{"formula": "gaseous Rh(NH2)2", "case": "name: diamidorhodium", "xc": "r2SCAN-D4//ωB97X-D3(BJ)", "E_el(quartet) − E_el(doublet) [eV]": 0.43}
{"formula": "step TaI2* + H* → TaI* + HI* on TaSi2(10-12) with Si termination", "xc": "harmonic transition-state theory on RPBE//rev-vdW-DF2", "remark": "the surface itself rearranges", "log10 of the forward rate constant in s⁻¹ at 200 °C, per site at unit coverages": 3.6, "log10 of the forward rate constant in s⁻¹ at 300 °C, per site at unit coverages": 5.3, "log10 of the forward rate constant in s⁻¹ at 400 °C, per site at unit coverages": 6.5}
{"formula": "initially bare Si(100), with buckled dimers (p(2×2)), then modified (added Cl: 5.1 per nm²)", "case": "recoil ejection of SiCl from the surface, kick along the outward normal to the group SiCl as a whole, which has 3 Si-Si bonds to the surface and whose Si lies 1.94 Å below the highest atom, 1.18 nm² cell at 0 K", "xc": "DFT-r2SCAN", "remark": "this method missed its lab check on differences between elements' cohesive energies", "frozen-fragment dissociation energy for loss of neutral SiCl [eV]": 6.15}
{"formula": "β-Si3N4(0001) slab carrying 6.0 OH and 6.0 NH surface groups per nm²", "case": "reaction O-[C4H12NSi]* + Hf(NMe2)4 → O-Hf(NMe2)3* + [C4H12NSi]NMe2 (Hf(NMe2)4 = tetrakis(dimethylamido)hafnium) at a full inhibitor layer of bis(dimethylamino)dimethylsilane (bound by SiMe2(NMe2)2 + H* → SiC4H12N* + C2H7N; 2.0 per nm²), less one molecule per cell,, 1.50 nm² supercell, gas pressure 10 Pa", "xc": "transition-state theory on HSE06-D3(BJ)//r2SCAN+rVV10", "remark": "not checked against measurements; a structure isn't fully relaxed; an upper limit; from a constrained structure, not a true saddle; the final products' energy is unknown; the slab has a lower form; the true top may be higher; with estimated vibrations", "log10 of the net rate per site in s⁻¹ at 150 °C, ignoring competing reactions": -14.0, "log10 of the net rate per site in s⁻¹ at 250 °C, ignoring competing reactions": -12.1, "log10 of the net rate per site in s⁻¹ at 350 °C, ignoring competing reactions": -10.8}
{"formula": "monoclinic HfO2", "sg": "P21/c", "case": "C on O's site next to N on O's site, charge +2, spin 1/2, on the O site with 3 Hf at a mean 2.08 Å and the O site with 3 Hf at a mean 2.08 Å, about C1 symmetry, nucleus: Hf with 6 O at 2.03 to 2.25 Å and 1 C at 2.38 Å, 2.38 Å from the atom with the most spin", "xc": "r2SCAN on HSE06 geometries", "remark": "hardly checked against measurements for such a metal; the orbital term is left out, and may be large; the isotropic part lacks core polarization", "¹⁷⁷Hf isotropic hyperfine parameter a_iso [MHz]": 39.5, "b(¹⁷⁷Hf) in A∥ = a + 2b [MHz]": 4.52}
{"formula": "clean Ru(0001) surface", "case": "reaction HfCl4 → HfCl3* + Cl* at a full inhibitor layer of 1,2,4-triazole (bound by triazole → C2H3N3*; 3.8 per nm²), less one molecule per cell,, 1.57 nm² supercell, gas pressure 10 Pa", "xc": "transition-state theory on rev-vdW-DF2//r2SCAN+rVV10", "remark": "not checked against measurements; an unconfirmed saddle; the inhibitors move aside, over an unknown barrier; with estimated vibrations", "log10 of the net rate per site in s⁻¹ at 150 °C, ignoring competing reactions": 4.0, "log10 of the net rate per site in s⁻¹ at 250 °C, ignoring competing reactions": 3.6, "log10 of the net rate per site in s⁻¹ at 350 °C, ignoring competing reactions": 3.2}
{"formula": "a-SiCN:H with 21 at.% H (modeled as Si46N32C26H28)", "case": "reaction Si-N + H2O → Si-OH + H-N of one molecule with one Si-N bond, one representative 1.81 Å bond, attacked Si coordinated by 3 N and 1 C, leaving N by 3 Si at 113° and 121° to that bond", "xc": "rev-vdW-DF2 on r2SCAN+rVV10 geometries", "remark": "not checked against measurements; the glass is a bond-switching model; other bonds change too; this glass's gap and easiest reactions may be those of defects", "ΔE(free molecule + empty glass → pre-reaction complex) [eV]": -0.24}
{"formula": "dissociation of adsorbed AlH into adsorbed Al and adsorbed H on Al/Ir-terminated IrAl(110)", "xc": "harmonic transition-state theory on r2SCAN+rVV10//rev-vdW-DF2", "remark": "the same calculation in rev-vdW-DF2 missed its lab check on barriers; an earlier saddle may be higher; only an estimate, as no saddle converged", "log10(k_f/s⁻¹) at 200 °C": 9.4, "log10(k_f/s⁻¹) at 300 °C": 10.1, "log10(k_f/s⁻¹) at 400 °C": 10.5, "log10 of the reverse rate constant in s⁻¹ at 300 °C, per site at unit coverages": 8.8}
{"formula": "(001) CuCl2", "case": "reaction Cu* + PMe3(g) → Cu(PMe3)* at a top Cu atom (originally bonded to 4 Cl), surface area of 1.67 nm² per cell", "xc": "HSE06-D3(BJ)//r2SCAN+rVV10", "remark": "not checked against measurements; a lower magnetic state may exist; a state may be metastable; its electronic state is in doubt", "energy change on ligand uptake [eV]": -0.83}
{"formula": "Sn_Bi in free-standing monolayer BiOCl", "xc": "rev-vdW-DF2", "remark": "not checked against measurements", "formation energy when neutral (from α-Sn and solid Bi) [eV]": 0.78}
{"formula": "non-crystalline In–Ga–Zn oxide with [In]:[Ga]:[Zn] = 1:1:4", "case": "Zn atom (neighbours O at 1.97, 2.02, 2.03, 2.22 and 2.35 Å; H at 1.88 Å; nearest metal Zn at 2.99 Å; 1.88 Å from the defect) at interstitial H (charge 0; as H on metal; nearest metals Zn at 1.8 Å, Zn at 1.9 Å, Zn at 2.9 Å, Zn at 2.9 Å and Ga at 3.2 Å)", "xc": "DFT-r2SCAN", "remark": "a learned potential made the glass; the isotropic part lacks core polarization; this form is never the stable one in HSE06", "A_iso(⁶⁷Zn) [MHz]": -37.7, "⁶⁷Zn hyperfine principal value (smallest in magnitude) [MHz]": -28.7, "intermediate-magnitude ⁶⁷Zn A-tensor principal component [MHz]": -36.5, "⁶⁷Zn hyperfine tensor eigenvalue of greatest magnitude [MHz]": -47.8}
{"formula": "dried a-SiO2 slab with a free OH coverage of 1.4 nm⁻² and strained Si exposed at the surface", "case": "C atom (bonded to 3 H and C) of intact adsorbed EtCOOH, adsorption density 0.69 nm⁻²", "xc": "PBEsol ΔSCF on r2SCAN+rVV10 geometries", "remark": "its lab check passed, but had no case like this; one small patch, and a learned potential made the glass; the surface is metastable, as it has a lower form; at best metastable, as a reacted form is lower", "C 1s core-level binding energy (CLBE, from the surface's pre-adsorption vacuum level, aligned to one measured peak) [eV]": 291.32}
{"formula": "amorphous indium gallium oxide with an atomic In:Ga ratio of 1:1", "case": "In atom (bonded to 6 O at 2.10 to 2.36 Å) (the lower in coupling of 2 such), defect-free, melt-quenched sample 3", "xc": "HSE06 on r2SCAN geometries", "remark": "such values missed their lab check, which had only other elements; a learned potential made the glass", "¹¹⁵In NQCC (C_Q) [MHz]": 77}
{"formula": "4-atom Sb cluster on the bare GaN(10-10) surface", "case": "most stable structure that is 3D or stands on the surface", "xc": "r2SCAN+rVV10", "shortest Sb-Sb internuclear distance in the cluster [Å]": 2.78, "minimum distance to surface N atoms [Å]": 2.10, "q_B(cluster) [e]": 0.73, "Hirshfeld-partitioned net spin moment on the supported cluster [Bohr magnetons]": 0.0, "binding energy of the cluster to the surface, relative to the free cluster in the same frozen geometry (positive if bound) [eV]": 5.86}
{"formula": "Hf0.5Zr0.5O2:Ga (Pca2₁, 6.25% cation-site substitution, 1.56% of O sites vacant for charge balance)", "case": "epitaxial constraint: polar phase (111), biaxial strain 0%, orientation of lowest energy for this phase, 1 SQS, Hf15Zr15Ga2O63", "xc": "r2SCAN+rVV10", "effective coordination number of Ga": 5.0, "d_mean(Ga), bond length [Å]": 1.963, "effective coordination number of Hf": 6.7, "d_mean(Hf), bond length [Å]": 2.127, "effective coordination number of Zr": 6.5, "d_mean(Zr), bond length [Å]": 2.135}
{"formula": "NH2 on Al-terminated RuAl(100)", "xc": "r2SCAN+rVV10//rev-vdW-DF2", "remark": "the same calculation in rev-vdW-DF2 missed its lab check", "ΔE_form (ref. NH3(g) and H2(g)) [eV]": -1.05}